Task: estimate the r2SCAN meta-GGA result for a ruthenium-on-hafnium substitution (Ru_Hf) in m-HfO2 (net magnetization 1 μB (q = -1), 0 μB (q = -2)) (remark: the host also self-traps holes; such energies were too low in their lab check).
Answer: vertical photoluminescence energy for hole capture at charge -2 2.51 eV and vertical optical transition energy for hole ionization at q = -1 4.26 eV